Calculated properties

SCAN+rVV10 run on palladium selenide PdSe (P4₂/m, tetragonal) finished: density of states N(E) averaged over approximately E_F ± 0.4 eV = 0.350 states/eV per atom
WC run on tantalum selenide TaSe₂ (P6̄m2, hexagonal), substitutional Y on the Ta site (Y_Ta) (site 3 of 3), 25% Y substitution finished: density of states N(E) averaged over approximately E_F ± 0.4 eV = 0.728 states/eV per atom
AM05 run on ordered Hf₀.₁₂₅Zr₁.₈₇₅S (P3m1, trigonal) finished: density of states N(E) averaged over approximately E_F ± 0.4 eV = 0.578 states/eV per atom
TM run on intermetallic PtPd₉Au₂ (P4/mmm, tetragonal) finished: density of states N(E) averaged over approximately E_F ± 0.4 eV = 1.494 states/eV per atom
DFT-HSE06 run on intermetallic La₂Ni (C2/m, monoclinic), neutral O interstitial (Oᵢ), 30 atoms per supercell finished: density of states N(E) averaged over approximately E_F ± 0.4 eV = 0.873 states/eV per atom
BEEF-vdW run on Sr4Zn3Si (Pmm2) finished: density of states N(E) averaged over approximately E_F ± 0.4 eV = 0.763 states/eV per atom
r²SCAN+D3(BJ)+SOC run on Ta₃W₃C₂N₄ (P3m1, trigonal), substitutional vanadium on the W site (site 2 of 3), 16.7% V substitution finished: density of states N(E) averaged over approximately E_F ± 0.4 eV = 0.187 states/eV per atom
DFT-HSE06 run on intermetallic SrScPt₂Zn (I4̄m2, tetragonal), neutral O interstitial (Oᵢ), 25 atoms per supercell finished: density of states N(E) averaged over approximately E_F ± 0.4 eV = 0.382 states/eV per atom
mBEEF run on Pt₆TeSe₅ (R32, rhombohedral) finished: density of states N(E) averaged over approximately E_F ± 0.4 eV = 0.523 states/eV per atom
DFT-PBEsol run on intermetallic CeNiZn (P6̄2m, hexagonal), neutral Ni-site vacancy (V_Ni) (9-fold site), 27 atoms per supercell finished: density of states N(E) averaged over approximately E_F ± 0.4 eV = 2.452 states/eV per atom
DFT-r2SCAN run on Sn5Ge5Si2 (Pm), C substituting for Ge (next to 2 Ge and 2 Sn), 1 in 10 finished: density of states N(E) averaged over approximately E_F ± 0.4 eV = 0.112 states/eV per atom
DFT-HSE06 run on calcium rhodium boride Ca₂Rh₆B (Fm3̄m, cubic), neutral Rh-on-Ca antisite (Rh_Ca), 36 atoms per supercell finished: density of states N(E) averaged over approximately E_F ± 0.4 eV = 0.557 states/eV per atom